Calculated properties

formula  space group  case  functional  remark  result
monoclinic hafnium(IV) oxide  -  calcium substituting for hafnium neighboring the hydrogen interstitial, total magnetic moment 1 μB for q = -2 and 0 μB for q = -3, metastable configuration at q = -2  HSE06 hybrid DFT  one charge is never the lowest (negative U); the pair isn't bound at some charges; the host also self-traps holes; such barriers missed their lab check, and real ones can be far lower  Marcus capture barrier (hole capture at charge -3) 0.14 eV
boron nitride (BN)  F-43m  knocked-on nitrogen atom, 56.3 eV transferred to an atom coordinated to 4 B, single event, 184 atoms per cell, 0 K, initial momentum along [0.32 -0.48 1], 26° off the direction to a bonded atom, N lying 4.4 Å downrange at a lateral offset of 0.6 Å  RPBE on r²SCAN geometries  not checked against measurements  energy stored in the relaxed damage 15.19 eV
silicon carbodiimide nitride (Si2CN4)  Aea2  platinum interstitial  HSE06 hybrid DFT  a lower state may be missing; spin-orbit coupling matters here, and is left out; less sure for a partly filled d or f shell; a charge may not be stable; the host's gap may be too narrow; this method missed its lab check  transition level above valence band (0/-1) 3.77 eV; transition level below conduction band (0/-1) 2.01 eV; transition level above valence band (-1/-2) 3.83 eV; transition level below conduction band (-1/-2) 1.95 eV
rutile tin(IV) oxide  P4_2/mnm  nitrogen substituting for oxygen neighboring zinc substituting for tin, charge 0, spin 1/2, about C1 symmetry, nucleus: Sn with 5 O at 2.02 to 2.11 Å and 1 N at 2.16 Å, 2.16 Å from the atom with the most spin  PBEsol on HSE06 geometries  the isotropic part lacks core polarization  isotropic ¹¹⁹Sn hyperfine coupling a 287 MHz; axial ¹¹⁹Sn hyperfine coupling b (A∥ = a + 2b) 6.96 MHz
the reaction AlH(CH3)2* → AlH(CH3)* + CH3* on Al/Sc-terminated Al3Sc(111) precovered with 5.2 I per nm²  -  1.16 nm² cell  RPBE//rev-vdW-DF2  this method puts whole depositions too far uphill; an adsorbed state may be short-lived  reaction energy (each species adsorbed separately) 0.07 eV
wurtzite AlN  P63mc  Be on Al's site next to Sc on Al's site, charge +1, spin 1, about C1 symmetry, nucleus: Al with 4 N at 1.86 to 1.89 Å, 1.89 Å from the atom with the most spin  PBEsol on HSE06 geometries  not a gapped ground state in this method; the isotropic part lacks core polarization  isotropic ²⁷Al hyperfine coupling a -10.3 MHz; axial ²⁷Al hyperfine coupling b (A∥ = a + 2b) 0.34 MHz
amorphous In2O3  -  In atom (bonded to 5 O at 2.02 to 2.32 Å), defect-free, quenched sample 5  HSE06 on r²SCAN geometries  such values missed their lab check, which had only other elements; a learned potential made the glass  quadrupole coupling C_Q of ¹¹⁵In -331 MHz
gaseous GeCl4(NHMe2)  -  name: tetrachloro(dimethylamine)germanium  binary-encounter-Bethe (BEB) theory on G0W0 levels//ωB97X-D3(BJ)  this method missed its lab check  peak total electron-impact ionization cross section 25.5 Å²
clean anatase TiO2(101)  -  Cl atom (bonded to Cl) of intact adsorbed Cl2, 0.86 nm⁻² coverage  r²SCAN ΔSCF on r²SCAN+rVV10 geometries  not checked against measurements; less sure, as electrons probably drifted into a level that the hole pulls down  core-level Cl 2p3/2 binding-energy shift (relative to Cl bonded to Cl in gaseous Cl2) -1.38 eV; final-state (screening) part of the Cl 2p3/2 shift (relative to Cl bonded to Cl in gaseous Cl2) -1.97 eV
hydroxylated (0001) surface of α-Al2O3 with a bridging OH density of 15.3 nm⁻²  -  surface O atom (bonded to H and 2 Al, and to B of the adsorbate; level with the adsorbate-free surface's top heavy atom) beside the adsorbed product of the step O-H* + O-BCl2* → (O)2BCl* + HCl (earlier: BCl3 binds at O-H and loses Cl as HCl), 0.73 nm⁻² coverage  HSE06 ΔSCF on r²SCAN+rVV10 geometries  its lab check passed, but had no case like this; the product may have lower forms  core-level O 1s binding energy (from the vacuum level of the adsorbate-free surface, calibrated to one measured line) 537.00 eV; core-level O 1s binding-energy shift (relative to the substrate's own line) 2.84 eV
Si0.5Ge0.5(100)-p(2×2) (clean, buckled dimers)  -  one impact of a neutral 50 eV Ar atom, incident at 55° from the normal, on a line that passes 0.66 Å from Si 3.0 Å below the top and 1.91 Å from Si 1.8 Å below the top, slab at 0 K, at the moment of the greatest force on the projectile  r²SCAN molecular dynamics  one trajectory, not a mean  force on the projectile 32.3 eV/Å; distance from the projectile to the nearest Si atom 1.55 Å; depth of the projectile (below the host's highest atom, negative above it) 1.65 Å; kinetic energy of the projectile 28.68 eV
vitreous Al2SiO5  -  reaction Si-O + HCl → Si-Cl + H-O of one molecule with one Si-O bond, for cleavage of one 1.61 Å bond chosen for its low final-state energy, with attack on Si bound to 4 O and the leaving O bridging 1 Si and 1 Al at 113°  PBE0-D3(BJ) on r²SCAN+rVV10 geometries  a learned potential made the glass; the molecule splits at another bond first  theoretical gap of the cell at Γ (in the product) 6.18 eV